DFT results

| compound | symmetry | system | method | remark | result |
|---|---|---|---|---|---|
| monoclinic HfO₂ | P2₁/c | defect pair of a fluorine dopant on an oxygen site and an oxygen-site vacancy, in the lowest-energy configuration along its migration path | DFT (PBEsol) | the pair may not be bound; a rival form or path lies close; not checked against measurements | relaxation volume (charge +3, Fermi level at the valence band top) -1.9 Å³; relaxation volume (charge +3, Fermi level at the conduction band bottom) 2.5 Å³ |
| CuAu-I ordered GaInAs₂ | P4̄m2 | oxygen dopant on an arsenic site, ordered phase of the alloy, minimum-energy defect configuration at each q | HSE06 hybrid DFT | not checked against measurements | relaxation volume (charge +1, Fermi level at the valence band top) -11.5 Å³; relaxation volume (charge +1, Fermi level at the conduction band bottom) 5.1 Å³; slope of the formation energy with tensile biaxial strain in the (001) plane (charge +1, Fermi level at the valence band top) -10 meV/%; slope of the formation energy with tensile strain under uniaxial stress along [100] of the tetragonal cell (charge +1, Fermi level at the valence band top, minimum over orientations) -51 meV/%; slope of the formation energy with tensile strain under uniaxial stress along [100] of the tetragonal cell (charge +1, Fermi level at the valence band top, maximum over orientations) 41 meV/% |
| HfZrO4 | Pc | F on O's site next to a vacancy of O, an ordered alloy, in its lowest form at each charge | r2SCAN meta-GGA | not checked against measurements | relaxation volume (charge 0) 0.0 Å³ |
| cubic Sc2O3 | Ia-3 | vacancy of O next to a vacancy of Sc, in its lowest form at each charge | DD-r2SCAN | not checked against measurements | relaxation volume (charge -2, Fermi level at the valence band top) 6.6 Å³; relaxation volume (charge -2, Fermi level at the conduction band bottom) 4.0 Å³ |